Computed values

ωB97X-D3(BJ) run on gaseous BH(tBu)2, name: bis(tert-butyl)borane finished: distance from central B to ligand H = 1.210 Å, distance from central B to ligand C = 1.580 Å, angle between two B–C bonds = 132 deg, C–B–H angle = 114 deg
ωB97X-D3(BJ) run on metathesis reaction IrH3F3 + BH3 → IrH4F2 + BH2F in the gas phase finished: r(B-H) for the reacting bond of reactant 2 = 1.20 Å, B–H Mayer bond order in the second reactant (reacting bond) = 0.98, B Hirshfeld charge (reactant 2) = 0.18 e